First-principles data

[rSCAN] monoclinic AlGaO3, (1 0 0)-oriented surface, slab thickness = 17.5 Å: EA = 3.36 eV
[GGA-PBEsol] ordered PbGeSe0.5STe1.5 (Cm, no. 8) (remark: doubtful: it includes the strain energy of another functional's geometry): formation energy per atom = -0.13 eV atom⁻¹
[DFT-LDA] MoO3-II (P21/m), sheet, 1 layer: ionization energy = 8.74 eV [lab value: MoO3 (Pnma): ionisation energy = 9.5 eV]
[GGA-PBE] Cl4LaRb (R-3m, no. 166), (11-20)-oriented surface, slab thickness = 7.6 Å: computed Eg^dir = 3.929 eV
[r2SCAN+D3(BJ)-ATM] ordered In0.5Ga0.5Sb (Pmn2_1, no. 31), (1 0 0)-oriented surface, slab thickness = 8.9 Å: ionization energy = 4.77 eV
[GGA-PBEsol] calcite-type AlBO3 (R-3c), Ge substituting for B, 1 in 8: a = 4.538 Å, lattice parameter c = 13.82 Å, average nearest-neighbor distance at the 3-coordinate dopant site = 1.785 Å, relative change in volume per atom = 3.465 %
[HSE06@PBE] GaSe, two-dimensional crystal: ionization energy = 5.97 eV
[GGA-PBEsol] CGeSi2 (P6_3mc, no. 186): electronic density of states near the Fermi level (within about 0.4 eV) = 0.242 states/eV per atom
[revPBE] CrGeNb (P-62m, no. 189), (10-10)-oriented surface, slab thickness = 11.6 Å (remark: doubtful: it includes the strain energy of another functional's geometry): surface formation energy = 2.27 J/m2
[PBE+D3(BJ)] PtO2 (P63mc): V/N = 12.1 Å³ per atom
[GGA-PBEsol] AsCd2Cl (P3m1, no. 156), (11-20)-oriented surface, slab thickness = 4.4 Å: EA = 3.83 eV
[GGA-PBE] MoRb4SSe3 (R3m, no. 160): formation energy per atom = -0.83 eV atom⁻¹